{"compound": "MnIr2Co", "space_group": "P4/mmm", "system": "Cr(Mn) center, on 1 of 8 sublattice sites", "method": "r²SCAN+rVV10", "remark": "doubtful: the run may have ended in a false, metastable or unconverged electronic or spin state", "substitution energy E_sub [eV]": 0.41}
{"compound": "Y8CGe3Te4", "space_group": "R-3m", "system": "Sb substituting for Ge, 1 in 6", "method": "LDA", "remark": "doubtful: it includes the strain energy of another functional's geometry", "substitution energy E_sub [eV]": -0.58}
{"compound": "HfNi2Si2", "space_group": "I4/mmm", "system": "Zn(Si) center, on 1 of 10 sublattice sites", "method": "r²SCAN", "substitution energy E_sub [eV]": 1.57}
{"compound": "SrMg2Rh", "space_group": "R3m", "system": "Cd(Mg) center (site 1 of 2), on 1 of 16 sublattice sites", "method": "optPBE-vdW", "substitution energy E_sub [eV]": -0.21}
{"compound": "RbCu2VS4", "space_group": "Ama2", "system": "Cl(S) center (next to 2 Cu and 1 V), on 1 of 16 sublattice sites", "method": "MACE-MPA-0 (machine-learned potential)", "substitution energy E_sub [eV]": -0.22}
{"compound": "β-CdC2O4", "system": "P(C) center, on 1 of 8 sublattice sites", "method": "SCAN+rVV10", "remark": "doubtful: it includes the strain energy of another functional's geometry", "substitution energy E_sub [eV]": -0.57}
{"compound": "HfO2", "space_group": "P4_2/nmc", "system": "W(Hf) center, on 1 of 16 sublattice sites", "method": "HSE06", "remark": "doubtful: two programs disagree under PBEsol", "substitution energy E_sub [eV]": 6.21}
{"compound": "Ca5GaGe2", "space_group": "I4/mcm", "system": "Si(Ge) center, on 1 of 8 sublattice sites", "method": "MACE-MPA-0 (machine-learned potential)", "substitution energy E_sub [eV]": 0.29}
{"compound": "In3Ga3AlSb7", "space_group": "Cm", "system": "Cd(In) center (site 2 of 3), on 1 of 9 sublattice sites", "method": "PET-MAD-S 1.6+D3(BJ) (machine-learned potential)", "substitution energy E_sub [eV]": 0.35}
{"compound": "HfRuCo2B", "space_group": "P2/m", "system": "Ag(Ru) center, on 1 of 6 sublattice sites", "method": "PBEsol", "substitution energy E_sub [eV]": 2.07}
{"compound": "La2CuSi2", "space_group": "C2/m", "system": "Sn substituting for Si (3-fold site), 1 in 12", "method": "r²SCAN", "substitution energy E_sub [eV]": 0.32}
{"compound": "InGa5N3As3", "space_group": "P3m1", "system": "Si substituting for N (site 1 of 3), 1 in 12", "method": "r²SCAN", "substitution energy E_sub [eV]": 1.21}